{"formula": "YSc4N5", "sg": "R-3m", "case": "neutral N interstitial, 30-atom cell, from the pure elements", "xc": "PBEsol", "formation energy [eV]": 2.9}
{"formula": "trigonal ordered Ta0.5Nb0.5S0.5Se1.5", "sg": "No. 156", "case": "neutral missing Ta atom, vs. pure elements, 24 atoms/cell", "xc": "LDA", "remark": "doubtful: it includes the strain energy of another functional's geometry", "formation energy [eV]": 4.1}
{"formula": "monoclinic Pb2SnO3", "sg": "No. 11", "case": "neutral Cu at an interstitial site, vs. pure elements, 24 atoms/cell", "xc": "PET-OMat-S (machine-learned potential)", "remark": "doubtful: it includes the strain energy of another functional's geometry", "formation energy [eV]": 1.8}
{"formula": "Ga6SbBi5", "sg": "Pmm2", "case": "neutral Ga vacancy (site 4 of 4), 24-atom cell, from the pure elements", "xc": "LDA", "remark": "doubtful: it includes the strain energy of another functional's geometry", "formation energy [eV]": 1.2}
{"formula": "trigonal ordered ZrS1.5Se0.5", "sg": "No. 156", "case": "neutral missing S atom (site 2 of 3), vs. pure elements, 24 atoms/cell", "xc": "SevenNet-0+D3(BJ) (machine-learned potential)", "formation energy [eV]": 3.0}
{"formula": "Al3Sn", "sg": "I4/mmm", "case": "neutral Sn vacancy, 32-atom cell, Al-rich", "xc": "PBE", "remark": "doubtful: it includes the strain energy of another functional's geometry", "formation energy [eV]": 0.1}
{"formula": "PbGe3", "sg": "P-4m2", "case": "neutral Ge vacancy (next to 2 Ge and 2 Pb), 32-atom cell, Ge-rich", "xc": "LDA", "formation energy [eV]": 1.3}
{"formula": "tetragonal Nb3Ga2", "sg": "No. 127", "case": "neutral missing Ga atom, supercell of 30 atoms, under gallium-rich conditions", "xc": "MACE-MPA-0 (machine-learned potential)", "formation energy [eV]": 2.8}
{"formula": "monoclinic SnSi5", "sg": "No. 11", "case": "neutral missing Si atom (site 1 of 5), supercell of 24 atoms, under tin-rich conditions", "xc": "LDA", "remark": "doubtful: it includes the strain energy of another functional's geometry", "formation energy [eV]": 2.6}
{"formula": "monoclinic TiNb2MoN4", "sg": "No. 10", "case": "neutral missing Mo atom, vs. pure elements, 32 atoms/cell", "xc": "SevenNet-0 (machine-learned potential)", "formation energy [eV]": 0.6}
{"formula": "Ca3Ag3P2As", "sg": "P31m", "case": "neutral Ag vacancy, 27-atom cell, from the pure elements", "xc": "PBEsol+D3(BJ)", "remark": "doubtful: it includes the strain energy of another functional's geometry", "formation energy [eV]": 1.1}
{"formula": "C15 TaV2", "sg": "No. 227", "case": "neutral missing vanadium atom, supercell of 24 atoms, under tantalum-rich conditions", "xc": "PET-OMat-S (machine-learned potential)", "formation energy [eV]": 2.6}
{"formula": "orthorhombic TaReS2Te2", "sg": "No. 44", "case": "neutral missing S atom (next to 2 Re and 1 Ta), vs. pure elements, 24 atoms/cell", "xc": "r²SCAN", "formation energy [eV]": 3.8}
{"formula": "monoclinic ordered Sn0.3Si0.7", "sg": "No. 8", "case": "neutral missing Sn atom (site 1 of 3), supercell of 30 atoms, under tin-rich conditions", "xc": "PET-OMat-S (machine-learned potential)", "formation energy [eV]": 2.8}
{"formula": "thenardite (sodium sulfate)", "sg": "No. 70", "case": "neutral Na self-interstitial, vs. pure elements, 42 atoms/cell", "xc": "r2SCAN+D4", "formation energy [eV]": 3.4}
{"formula": "PdNi", "sg": "C2/m", "case": "neutral Pd-on-Ni antisite (next to 5 Ni and 7 Pd), 24-atom cell, Ni-rich", "xc": "MACE-MPA-0 (machine-learned potential)", "formation energy [eV]": 0.0}
{"formula": "rhombohedral Zr3Si3N8", "sg": "No. 146", "case": "neutral Cu at an interstitial site, vs. pure elements, 28 atoms/cell", "xc": "r²SCAN", "remark": "doubtful: it includes the strain energy of another functional's geometry", "formation energy [eV]": 3.7}
{"formula": "tetragonal Cs2SbCl6", "sg": "No. 141", "case": "neutral missing Cl atom (site 3 of 4), vs. pure elements, 36 atoms/cell", "xc": "PBE", "remark": "doubtful: it includes the strain energy of another functional's geometry", "formation energy [eV]": 0.8}
{"formula": "lautite (CuAsS)", "sg": "No. 62", "case": "neutral missing S atom, vs. pure elements, 24 atoms/cell", "xc": "PBEsol", "formation energy [eV]": 2.0}
{"formula": "triclinic ordered Sb2S0.5Se1.5Te", "sg": "No. 1", "case": "neutral missing Sb atom (site 3 of 4), vs. pure elements, 30 atoms/cell", "xc": "MS2", "remark": "doubtful: it includes the strain energy of another functional's geometry", "formation energy [eV]": 1.6}
{"formula": "monoclinic Sc2InN3", "sg": "No. 12", "case": "neutral missing N atom (next to 2 In and 4 Sc), vs. pure elements, 36 atoms/cell", "xc": "PET-OMat-S (machine-learned potential)", "formation energy [eV]": 2.4}
{"formula": "orthorhombic InGaAlN3", "sg": "No. 44", "case": "neutral missing N atom (next to 2 Ga and 2 In), vs. pure elements, 30 atoms/cell", "xc": "PBEsol", "formation energy [eV]": 2.4}
{"formula": "monoclinic ordered Sc0.5In0.5N", "sg": "No. 10", "case": "neutral missing Sc atom (site 2 of 2), vs. pure elements, 24 atoms/cell", "xc": "LDA", "remark": "doubtful: it includes the strain energy of another functional's geometry", "formation energy [eV]": 9.5}
{"formula": "BiSbTe3", "case": "neutral Bi-on-Te antisite (next to 2 Bi and 1 Sb) in a sheet, 20-atom cell, from the pure elements", "xc": "PET-OMAD-S (machine-learned potential)", "formation energy [eV]": 0.7}
{"formula": "tetragonal potassium tetrabromoplatinate(II) (K2PtBr4)", "sg": "No. 123", "case": "neutral missing Pt atom, 28-atom supercell, +2.4% in-plane biaxial strain, (001)-oriented in the ordered crystal's frame, pure-element reservoirs", "xc": "AM05", "remark": "doubtful: it includes the strain energy of another functional's geometry", "formation energy [eV]": 1.8}
{"formula": "monoclinic ordered Sc0.75Al0.25N", "sg": "No. 12", "case": "neutral missing N atom (next to 1 Al and 5 Sc), vs. pure elements, 32 atoms/cell", "xc": "SevenNet-l3i5 (machine-learned potential)", "formation energy [eV]": 3.5}
{"formula": "orthorhombic PtPd2Ni3Si3", "sg": "No. 38", "case": "neutral missing Ni atom (site 1 of 2), vs. pure elements, 36 atoms/cell", "xc": "MACE-MPA-0 (machine-learned potential)", "formation energy [eV]": 1.2}
{"formula": "In3AsSb2", "sg": "I-4m2", "case": "neutral As vacancy, 30-atom cell, from the pure elements", "xc": "PBEsol", "formation energy [eV]": 2.4}
{"formula": "MoVS2Se2", "sg": "P3m1", "case": "neutral S-on-Se antisite (next to 3 Mo), 24-atom cell, from the pure elements", "xc": "r²SCAN", "remark": "doubtful: it includes the strain energy of another functional's geometry", "formation energy [eV]": -0.5}
{"formula": "tetragonal LaAlSi", "sg": "No. 109", "case": "neutral La antisite on the Al site, vs. pure elements, 30 atoms/cell", "xc": "PBEsol", "formation energy [eV]": 2.4}
{"formula": "perovskite barium zirconium sulfide", "case": "neutral missing Ba atom, vs. pure elements, 40 atoms/cell", "xc": "r²SCAN", "formation energy [eV]": 7.8}
{"formula": "SrAl2Si2", "sg": "P-3m1", "case": "neutral Sr interstitial, 45-atom cell, from the pure elements", "xc": "PBE+D4", "remark": "doubtful: it includes the strain energy of another functional's geometry", "formation energy [eV]": 1.4}